InNi2Zn (P4/mmm, #123) by HSEsol → transverse speed of sound in a polycrystal 2.074 km/s, elastic Debye temperature 295.8 K
Al3AsSb2 (P63mc, #186) by PBEsol → transverse speed of sound in a polycrystal 2.726 km/s, elastic Debye temperature 301.4 K
Cd3MgTeS3 (Cm, #8) by PET-MAD-S 1.6 (machine-learned potential) → transverse speed of sound in a polycrystal 1.883 km/s, elastic Debye temperature 210.8 K
Ga6PtRhLa2 (Amm2, #38) by PET-OMAD-S (machine-learned potential) → transverse speed of sound in a polycrystal 1.760 km/s, elastic Debye temperature 219.9 K
LuYBa2O5 (P1, #1) by PBEsol → transverse speed of sound in a polycrystal 2.617 km/s, elastic Debye temperature 333.5 K
PdNi3Si8 (Pm-3m, #221) by PET-OMAD-S (machine-learned potential) → transverse speed of sound in a polycrystal 2.538 km/s, elastic Debye temperature 356.3 K
Fr3AtI2Br3Cl3 (Cm, #8) by PBEsol → transverse speed of sound in a polycrystal 1.014 km/s, elastic Debye temperature 100.2 K
SnTiBa2S6 (R-3, #148) by LDA → transverse speed of sound in a polycrystal 2.251 km/s, elastic Debye temperature 265.9 K
Zn3Mg2S2Te3 (Imm2, #44) by PBEsol → transverse speed of sound in a polycrystal 2.117 km/s, elastic Debye temperature 239.0 K
V4Ta2N3 (C2/m, #12) by PET-OMat-S (machine-learned potential) → transverse speed of sound in a polycrystal 3.159 km/s, elastic Debye temperature 465.9 K
Al3PAs2 (P3m1, #156) by PBEsol → transverse speed of sound in a polycrystal 3.552 km/s, elastic Debye temperature 419.6 K
MoW (Cmme, #67) by PBEsol → transverse speed of sound in a polycrystal 3.089 km/s, elastic Debye temperature 411.4 K
Pt2NiB3 (C2/m, #12) by PET-OMat-S (machine-learned potential) → transverse speed of sound in a polycrystal 2.152 km/s, elastic Debye temperature 325.5 K
LiNa5Cl3Br3 (P1, #1) by PBEsol → transverse speed of sound in a polycrystal 1.117 km/s, elastic Debye temperature 121.4 K
BaRaPdO3 (C2/c) by PBEsol → transverse speed of sound in a polycrystal 2.319 km/s, elastic Debye temperature 296.4 K
Ca4Au4As3P (Cm) by r2SCAN (remark: doubtful) → transverse speed of sound in a polycrystal 2.147 km/s, elastic Debye temperature 254.4 K